Calculated properties

[r2SCAN+rVV10] BaCaAg₂As₂ in P-3m1, No. 164: shortest Ag–As distance = 2.62 Å, shortest Ca–Ag distance = 3.14 Å, shortest Ba–As distance = 3.43 Å
[r2SCAN+rVV10] C12H15Cl3 in P-1: shortest C–H distance = 1.09 Å, C–C nearest-neighbor distance = 1.40 Å, shortest C–Cl distance = 1.83 Å
[r2SCAN] MnFe₆Al in Cmmm, No. 65: shortest Mn–Fe distance = 2.54 Å, shortest Fe–Al distance = 2.55 Å, Fe–Fe nearest-neighbor distance = 2.56 Å
[r2SCAN] NaLiThS₃ in P2₁/m, No. 11: shortest Li–S distance = 2.52 Å, shortest Th–S distance = 2.66 Å, shortest Na–S distance = 2.84 Å
[r2SCAN] LaRhAl₄ in Cmcm, No. 63: shortest Rh–Al distance = 2.38 Å, Al–Al nearest-neighbor distance = 2.63 Å, shortest La–Al distance = 3.12 Å
[r2SCAN] SrEuAg₂S₂F₂ in P4mm, No. 99: shortest Eu–F distance = 2.48 Å, shortest Sr–F distance = 2.48 Å, shortest Ag–S distance = 2.70 Å
[r2SCAN] LaCrN₂ in Cmce, No. 64: shortest Cr–N distance = 1.87 Å, shortest La–N distance = 2.43 Å
[r2SCAN] SrNi₁₂Si₆ in R-3m, No. 166: shortest Ni–Si distance = 2.23 Å, shortest Sr–Ni distance = 3.21 Å
[r2SCAN] Li2AcPO in Cmcm: shortest Li–O distance = 1.93 Å, shortest Li–P distance = 2.48 Å, shortest Ac–O distance = 2.73 Å
[r2SCAN] SrPd₃Sn₂ in P6/mmm, No. 191: shortest Pd–Sn distance = 2.71 Å, shortest Sr–Sn distance = 3.46 Å
[r2SCAN] La5Sc3 in Cmmm: shortest La–Sc distance = 3.43 Å, La–La nearest-neighbor distance = 3.53 Å
[r2SCAN] Ag₂CdF₆ in P-1, No. 2: shortest Ag–F distance = 2.09 Å, shortest Cd–F distance = 2.26 Å
[r2SCAN] Nd3Pd6Sb5 in Pmmn: shortest Pd–Sb distance = 2.62 Å, Pd–Pd nearest-neighbor distance = 2.77 Å, shortest Nd–Sb distance = 3.30 Å, shortest Nd–Pd distance = 3.31 Å
[r2SCAN] V₃PdN in Pm-3m, No. 221: shortest V–N distance = 1.97 Å, shortest V–Pd distance = 2.79 Å
[r2SCAN] Mn2TaAl in P4/mmm: shortest Mn–Al distance = 2.66 Å, shortest Mn–Ta distance = 2.66 Å
[r2SCAN+rVV10] Pt₃CrTe₈ in C2/m, No. 12: shortest Pt–Te distance = 2.68 Å, shortest Cr–Te distance = 2.70 Å
[r2SCAN+rVV10] NaCaBi in P-62m: shortest Na–Bi distance = 3.09 Å, shortest Ca–Bi distance = 3.36 Å
[r2SCAN] SrPdPtIn in R3m, No. 160: shortest Pt–In distance = 2.71 Å, shortest Pd–In distance = 2.72 Å, shortest Sr–Pd distance = 3.07 Å
[r2SCAN] K₃Bi₃SnO₈ in R-3m, No. 166: shortest Sn–O distance = 2.11 Å, shortest Bi–O distance = 2.39 Å, shortest K–O distance = 2.76 Å
[r2SCAN] Sr2Au in Pnma: shortest Sr–Au distance = 3.23 Å
[r2SCAN+rVV10] C₁₈H₃₈Cl₄CrO₄Zn₂ in P-1, No. 2: shortest H–C distance = 1.09 Å, shortest C–O distance = 1.45 Å, shortest Zn–C distance = 1.95 Å, shortest Cr–O distance = 2.05 Å, shortest Zn–Cl distance = 2.30 Å
[r2SCAN] Cu5In in C2/m: Cu–Cu nearest-neighbor distance = 2.52 Å, shortest Cu–In distance = 2.66 Å
[r2SCAN] CaAgAs in P6₃/mmc, No. 194: shortest Ag–As distance = 2.57 Å, shortest Ca–Ag distance = 3.23 Å
[r2SCAN] Ca3Au4Zn4 in Immm: shortest Au–Zn distance = 2.62 Å, shortest Ca–Au distance = 3.08 Å
[r2SCAN] Ta₄Rh₅As₅ in I-4, No. 82: shortest Rh–As distance = 2.50 Å, shortest Ta–Rh distance = 2.51 Å
[r2SCAN+U] zinc manganite in Cm, No. 8: shortest Mn–O distance = 1.89 Å, shortest Zn–O distance = 1.95 Å
[r2SCAN+rVV10] Cs₃NbPoS₃ in R3m, No. 160: shortest Nb–S distance = 2.27 Å, shortest Nb–Po distance = 2.76 Å, shortest Cs–S distance = 3.53 Å
[r2SCAN] La₂Pd₂SiP in P-6m2, No. 187: shortest Pd–P distance = 2.46 Å, shortest Pd–Si distance = 2.46 Å, shortest La–Pd distance = 3.20 Å
[r2SCAN+rVV10] BiSbF₈ in P2₁/m, No. 11: shortest Sb–F distance = 1.86 Å, shortest Bi–F distance = 2.21 Å
[r2SCAN] RhZn₂Ge in P6₃/mmc, No. 194: shortest Rh–Ge distance = 2.39 Å, shortest Rh–Zn distance = 2.63 Å
[r2SCAN] MnPd₈Sn₂ in Immm, No. 71: shortest Pd–Sn distance = 2.68 Å, shortest Mn–Pd distance = 2.73 Å
[r2SCAN+rVV10] Sr₂LaAgSe₄ in P2/m, No. 10: shortest La–Se distance = 2.99 Å, shortest Ag–Se distance = 3.00 Å, shortest Sr–Se distance = 3.06 Å